Calculations on a Si dangling bond (backed by three Si, a model of the Pb1 centre) near the interface of SiO2/Si(001) interface (model 2) (1.1 Å into the Si from interface 2, total charge 0, reaction: Si• + HF → Si-F + H) with r²SCAN (remark: one path at one site in one model; the released atom ends up bonded, not free; an end point may not be fully relaxed; the products have a lower arrangement; not checked against measurements) yield a final-state energy on the reaction path, measured from the unreacted neutral dangling bond and isolated HF of -0.35 eV. With r²SCAN, we obtain for the Mg–F complex (Mg_{Ga}–F_{N}) in α-gallium mononitride (charge -1, atom: F with 2 Ga at 1.90 to 2.20 Å and 1 Mg at 1.91 Å, part of the defect) a F Bader charge q (ground state) of -0.87 e. With HSE, we obtain for interstitial O near the interface of amorphous SiO2 on amorphous InGaZnO4 (1.8 Å into the amorphous SiO2 from interface 1, bonded to 2 Si at charge +2, bonded to 2 Si at charge -2) (remark: one site in one model; shallow levels aren't counted; includes a wider rearrangement of the stack; the defect moves or rebonds away from this site; its depth differs with its charge) an equilibrium charge state for EF = E_VBM of a-InGaZnO4 of 2 e and a thermodynamically stable charge state for EF at the a-InGaZnO4 CBM of -2 e. With r2SCAN+rVV10//rev-vdW-DF2, we obtain for Me-amd adsorbed on Al-terminated NiAl(100) (Me-amd: N,N'-dimethylacetamidinate) (remark: the same calculation in rev-vdW-DF2 missed its lab check) a reaction energy to form it from the gases CH4, NH3 and H2 of 2.07 eV. Calculations on BaZrO3 perovskite with 2 Ta on Zr sites and 1 barium vacancy per 8 f.u. (lowest arrangement found, stress-free, space group R-3m, pseudocubic axes a ≤ b ≤ c) with GGA-PBEsol (remark: not checked against measurements) yield a length of lattice vector a of 4.138 Å, a b of 4.138 Å, a lattice parameter c of 4.138 Å, a formula unit volume Vfu of 70.85 Å^3, a mean angle subtended at a shared anion by adjacent octahedral cations of 174.8 deg and a maximum deviation of the cell angles from 90° of 0.2 deg. With r2SCAN+rVV10//rev-vdW-DF2, we obtain for Al(CH3CH(CH2)CH3)Cl2 adsorbed on Al/Cu-terminated η2-CuAl(001) (axes b < c < a) (remark: the same calculation in rev-vdW-DF2 missed its lab check) an adsorption energy ΔE_ads (exothermic negative) of -2.40 eV and a formation energy (reference phases: Al(s), CH4(g), HCl(g), H2(g)) of -1.76 eV. Calculations on an O atom (bonded to 2 Ga and 1 Zn; 3.83 Å from the defect) at interstitial H (charge -1; as a hydroxyl; nearest metals Zn at 2.3 Å, In at 2.6 Å, In at 2.6 Å, Zn at 2.9 Å and In at 3.0 Å) in amorphous InGaZnO_x (In/Ga/Zn molar ratio 4/1/1) with r²SCAN (remark: such values missed their lab check; a learned potential made the glass; it may ionize in a larger cell; metals trap two of the electrons, and in HSE06 such forms are almost never as stable as charge +1) yield an electric quadrupole coupling constant C_Q of the O-17 nucleus of 5.97 MHz and an EFG asymmetry parameter η of 0.13. Calculations on the reaction O-SiH3* + AcOH → O-SiH2(OAc)* + H2 (co-reactant's ligand exchange; following O-H* + SiH3(NiPr2) → O-SiH3* + HNiPr2; the grafted Si is bonded to one O of the surface) on α-cristobalite SiO2(101) with 4.9 single silanols per nm² (1.63 nm² cell) with transition-state theory on HSE06-D3(BJ)//r2SCAN+rVV10 with a CCSD(T) cluster correction (remark: r2SCAN+rVV10 missed its lab check on barriers) yield a base-10 logarithm of the forward reaction rate constant (s⁻¹) from the adsorbed complex at 300 °C of -0.1 and a base-10 logarithm of the forward reaction rate constant (s⁻¹) from the adsorbed complex at 400 °C of 1.6. Calculations on the decomposition of SiH3Cl* to SiH3* + Cl* over silicon-terminated tetragonal WSi2(112) with preadsorbed fluorine (16.9 atoms/nm²) (1.24 nm² cell) with harmonic transition-state theory on rev-vdW-DF2 (remark: this method missed its lab check on clean surfaces' barriers; the surface itself rearranges; the layer has a lower arrangement that the search missed; the layer rearranges into a higher form than its reference, and a lower one may exist; may include a further rebuilding of the surface) yield a log10(kf/s⁻¹) at 200 °C of -32.9, a log10(kf/s⁻¹) at 300 °C of -25.2 and a log10(kf/s⁻¹) at 400 °C of -19.8. With G0W0@r2SCAN + r2SCAN+rVV10 relaxation energies, we obtain for substitutional Au on the As site in monoclinic diarsenic triselenide (on the 4e site with 3 Se neighbours at a mean 2.43 Å) (remark: spin-orbit coupling matters here, and is left out; less sure for a partly filled d or f shell; a lower state may be missing; a charge may not be stable; not converged with the cell's size; not checked against measurements) a (0/+1) level relative to the valence band maximum of 0.27 eV. Calculations on a C atom (bonded to 2 H, C and Ga, and to Al of the surface) of intact adsorbed GaEt3 on amorphous Al2O3 with 7.2 F per nm² (coverage 0.90 per nm²) with HSE06 ΔSCF on r2SCAN+rVV10 geometries (remark: its lab check passed, but had no case like this; one small patch, and a learned potential made the glass; the surface is metastable, as it has a lower form; a bond of the surface opens) yield a C 1s binding energy (referenced to the vacuum level of the adsorbate-free surface, calibrated to one measured line) of 290.71 eV. Calculations on the Li–Ca complex (Li_{Al}–Ca_{Al}) in wurtzite aluminium nitride (P6_3mc) (charge 0, spin 1/2, about C1 symmetry, nucleus: N with 4 Al at 1.88 to 1.90 Å, 3.49 Å from the atom with the most spin) with HSE yield an isotropic part of the nitrogen-14 hyperfine tensor of 5.07 MHz, a ¹⁴N anisotropic hyperfine constant b (A∥ = a + 2b) of 1.55 MHz, a ¹⁴N quadrupole coupling constant e²qQ/h of 0.18 MHz, an EFG asymmetry parameter η of 0.68, a net unpaired spin inside the atomic Voronoi polyhedron of 0.027 electrons and a s-projected spin magnetization within the atom's PAW sphere of 0.002 electrons. Calculations on H3PO4-promoted Si–O bond cleavage by water in the zirconium silicate cluster Si(OH)3-OZr(OH)3 in aqueous solution (3 further explicit waters, etchant at 1 mol/L, associative path) with LC-ωPBE-D3(BJ)/SMD//B3LYP-D4 (remark: this method missed its lab check; the metal has fewer neighbors than in many solids, so may react far more easily than its film; the metal may hold too few waters; forms with a further bridge, which can be much lower, were left out) yield a per-bond log10 TST rate (rate in s⁻¹) for 1 M etchant at T = 25 °C of -1.4. Calculations on the reaction SiCl3OCH(CH3)2* → SiCl2OCH(CH3)2* + Cl* on Si/Ti-terminated Ti5Si3(0001) with r2SCAN+rVV10//rev-vdW-DF2 (remark: the same calculation in rev-vdW-DF2 missed its lab check; run without spin, with rev-vdW-DF2's change with spin added; the program warned about an electronic state; an earlier saddle may be higher; further bonds break past the saddle) yield an activation energy (Ea) relative to the adsorbed reactant state of 0.07 eV and a saddle-point energy with respect to the gaseous reactant of -2.47 eV. Calculations on an O atom (neighbours Ga at 1.95 Å (which has 5 O), In at 2.18 Å (6 O), In at 2.18 Å (6 O), In at 2.32 Å (5 O)) in amorphous InGaZnO_x (In/Ga/Zn molar ratio 2/3/1) (defect-free, quenched sample 4) with LAK ΔSCF on r2SCAN geometries (remark: not checked against measurements; a learned potential made the glass) yield an O 1s core-level binding energy shift relative to the O average in the defect-free film of -0.54 eV. With DD-PBE0 on HSE06 geometries, we obtain for the vacancy–Sn complex (V_{Ga}–Sn_{Ga}) in zinc-blende gallium monoarsenide (charge -1, spin 1/2, about C1 symmetry, nucleus: As with 4 Ga at 2.45 to 2.48 Å, 4.07 Å from the atom with the most spin, the lower in isotropic coupling's size of 2 such) (remark: probably depends on the cell's size; sensitive to the k-mesh; the isotropic part lacks core polarization) an A_iso(⁷⁵As) of 13.7 MHz and a b(⁷⁵As) (anisotropic hf term, A∥ = a + 2b) of 14.3 MHz. Calculations on an O atom (bonded to 1 In, 1 Ga and 2 Zn; 3.90 Å from the defect) at interstitial H (charge +1; as a hydroxyl; nearest metals Ga at 2.4 Å, Ga at 2.4 Å, Zn at 2.4 Å, Ga at 2.8 Å and Zn at 3.1 Å) in amorphous InGaZnO_x (In/Ga/Zn molar ratio 1/4/1) with r²SCAN (remark: not checked against measurements; a learned potential made the glass; without the cell's charged background, about 0.2 eV higher per unit of positive charge; with the core hole its sign may differ) yield an initial-state contribution to the O 1s binding energy shift from the average over O atoms in the defect-free film of 0.11 eV and a defect-induced initial-state shift in the O 1s binding energy of the same atom of 0.13 eV. With RPBE, we obtain for Nb diffusion along the coincidence interface of Rh(111) with Ti-terminated TiN(111) (matched at 16:13 surface cells, rotated by 13.9°, TiN strained by -0.4% and -0.4%) (remark: the same calculation in r2SCAN missed its lab check; an idealized interface; metastable, as the host can rebuild around the defect) a relative energy of the substitutional Nb–vacancy pair on Rh sites, referenced to the most stable Nb state there of 1.18 eV. Calculations on zb-AlN:Li,P with Li on 12.5% and P on 12.5% of cation sites (stress-free, one quasi-random Al36Li6P6N48 cell) with GGA-PBEsol (remark: not checked against measurements) yield an energy difference from the wurtzite phase, E − E_wurtzite of -86.3 meV per formula unit. Calculations on an excess carbon atom in a-Ti35Al15N50 (in one cell, at the highest saddle of the easiest endless path, with nearby atoms N 1.81, Ti 2.00, Ti 2.02, Ti 2.06, Ti 2.19, Ti 2.24 Å away, without zero-point energy) with PBEsol on rescaled r2SCAN geometries (remark: not checked against measurements; an unconverged hop may be higher; for H in metallic glasses such barriers are mostly above the measured ones; a learned potential made the glass) yield an activation energy for carbon permeation per atom, relative to diamond of 3.11 eV. Calculations on substitutional Rh on the Cd site in zinc-blende cadmium(II) telluride with r2SCAN+rVV10 yield a Bader charge on Rh for defect charge state q = +2 of 0.00 e, a Bader charge on Rh for defect charge state q = 0 of 0.12 e and a Bader charge on Rh for defect charge state q = -1 of -0.03 e. With r2SCAN-D4/SMD//B3LYP-D4 with no outer waters, we obtain for the complexation equilibrium [Pb(C6H4O2)(H2O)2](aq) + C6H4O2²⁻(aq) ⇌ [Pb(C6H4O2)2]²⁻(aq) + 2 H2O (ligand, in any protonation state: catecholate) (remark: the same calculation in ωB97M-V/SMD missed its lab check; the method's mean absolute error on like measurements is 10.1 log units) a binding constant expressed as log10 K at 25 °C of 14.8. Calculations on Si on As's site next to Si on B's site in cubic BAs (F-43m) (charge 0, atom: Si with 3 B at 2.01 Å and 1 Si at 2.24 Å, part of the defect) with HSE06 ΔSCF on r2SCAN geometries (remark: such values missed their lab check; one k-point can split like atoms by about 0.3 eV; the frozen core may make Si's shifts 10 to 20% too large) yield a Si 2p XPS chemical shift vs. Si on the B site (q = +1) of -2.04 eV. Calculations on the reaction Cu(P(CH3)3)(Cp)* → Cu(P(CH3)3)* + (Cp)* on Al-terminated θ-CuAl2(001) precovered with 15.9 Al per nm² (1.83 nm² cell) with harmonic transition-state theory on r2SCAN+rVV10//rev-vdW-DF2 (remark: the same calculation in rev-vdW-DF2 missed its lab check on clean surfaces' barriers; the saddle has no imaginary mode on a rigid slab; the saddle is mainly another motion than the bond's breaking; may be too fast, as any rise to the separated fragments isn't counted) yield a log10 of the reactive sticking probability at 300 °C of 0.0.